{"formula": "amorphous InGaZnO4 of low density (5.53 g/cm³)", "case": "Ga atom (neighbours O at 1.82, 1.86 and 1.86 Å; H at 1.58 Å; nearest metal Zn at 3.13 Å; 1.58 Å from the defect) at an O vacancy holding one H (charge 0; as H on metal; the missing O was bonded to 1 In and 2 Ga; nearest metals Ga at 1.7 Å, In at 2.3 Å, Ga at 2.5 Å, Ga at 3.5 Å and Zn at 3.6 Å)", "xc": "LAK on r2SCAN geometries", "remark": "a learned potential made the glass; it may ionize in a larger cell; this form is never the stable one in HSE06", "Ns↑ − Ns↓ in the atom's PAW sphere [electrons]": 0.005, "on-site p spin magnetisation within the PAW radius [electrons]": 0.008, "net spin of d character in the atom's projector augmented-wave sphere [electrons]": 0.002}